DFT results

## Mn2SiO5 (Pnnm)
r2SCAN+U results
total magnetic moment per atom: 0.0 μB per atom

## SrAg2MnV2O8 (C2/c)
r2SCAN+U results
total magnetic moment per atom: 0.4 μB per atom

## SrNp2S5 (P21/c)
DFT (r2SCAN) results
total magnetic moment per atom: 0.8 μB per atom

## Sc8Ag2In (C2/m)
DFT (r2SCAN) results
total magnetic moment per atom: 0.0 μB per atom

## MnFeZn2 (Cmmm)
DFT (r2SCAN) results
total magnetic moment per atom: 1.5 μB per atom

## MnInF4 (P-1)
r2SCAN+U results
total magnetic moment per atom: 0.0 μB per atom

## Y5Ru2Te2 (Cmcm)
r2SCAN+rVV10 results
total magnetic moment per atom: 0.0 μB per atom

## Ti2TaSb (P4/mmm)
DFT (r2SCAN) results
total magnetic moment per atom: 0.1 μB per atom

## CaMnO3 (calcium manganate) (P6322)
r2SCAN+U results
total magnetic moment per atom: 0.0 μB per atom

## AlAm2TaO6 (I4/m)
DFT (r2SCAN) results
total magnetic moment per atom: 0.0 μB per atom

## Mn3O(SeO3)3 (C2/m)
r2SCAN+U results
total magnetic moment per atom: 0.2 μB per atom

## Mg4ZrAg5 (P4/mmm)
DFT (r2SCAN) results
total magnetic moment per atom: 0.1 μB per atom

## C7H3NO6U (P212121)
r2SCAN+rVV10 results
total magnetic moment per atom: 0.0 μB per atom

## MnAmS3 (Pnma)
DFT (r2SCAN) results
total magnetic moment per atom: 2.0 μB per atom

## Tl4CrBr6 (P4/mnc)
r2SCAN+U+rVV10 results
total magnetic moment per atom: 0.0 μB per atom

## La5Ge2Te (I4/mcm)
DFT (r2SCAN) results
total magnetic moment per atom: 0.4 μB per atom

## Ca2FeSbO6 (P21/m)
r2SCAN+U results
total magnetic moment per atom: 0.0 μB per atom

## Co3Ni12Ir (P4/mmm)
DFT (r2SCAN) results
total magnetic moment per atom: 1.0 μB per atom

## Cs2TaTe3O12 (R-3m)
DFT (r2SCAN) results
total magnetic moment per atom: 0.0 μB per atom

## V2IrSi2 (P4/mbm)
DFT (r2SCAN) results
total magnetic moment per atom: 0.0 μB per atom

## ZnNi3B4O10 (P1)
r2SCAN+U results
total magnetic moment per atom: 0.0 μB per atom

## RbCu2TcBr8 (C2/m)
r2SCAN+rVV10 results
total magnetic moment per atom: 0.0 μB per atom

## Co3Si (I4/mcm)
DFT (r2SCAN) results
total magnetic moment per atom: 0.2 μB per atom

## Ac3Os2O10 (C2/m)
DFT (r2SCAN) results
total magnetic moment per atom: 0.0 μB per atom

## Ti4Cr2Ge3C3 (C2/c)
DFT (r2SCAN) results
total magnetic moment per atom: 0.0 μB per atom

## RbMnRuAs2 (I-4m2)
DFT (r2SCAN) results
total magnetic moment per atom: 0.5 μB per atom

## BaLaBiCuO5 (P4mm)
r2SCAN+U results
total magnetic moment per atom: 0.0 μB per atom

## YbOsB2 (Pnma)
DFT (r2SCAN) results
total magnetic moment per atom: 0.0 μB per atom

## Hf2RhAl3 (P63/mmc)
DFT (r2SCAN) results
total magnetic moment per atom: 0.2 μB per atom

## Li5PuO6 (C2/m)
DFT (r2SCAN) results
total magnetic moment per atom: 0.1 μB per atom

## MgMn4P2 (Cmmm)
DFT (r2SCAN) results
total magnetic moment per atom: 0.0 μB per atom

## LiAc2RuO6 (C2/m)
DFT (r2SCAN) results
total magnetic moment per atom: 0.0 μB per atom